BKS (force field) gives fluorite-type silica [Fm3̄m, No. 225] a relative total energy (P3121 phase taken as zero) of 806.5 meV/atom.
r2SCAN gives stishovite-type beryllium fluoride (remark: doubtful: it includes the strain energy of another functional's geometry) a relative total energy (P3121 phase taken as zero) of 262.9 meV/atom.
PET-MAD-S 1.6 (machine-learned potential) predicts that trigonal Se [P3221] (remark: doubtful: it includes the strain energy of another functional's geometry) has a relative total energy (P3121 phase taken as zero) of 1.52 meV/atom.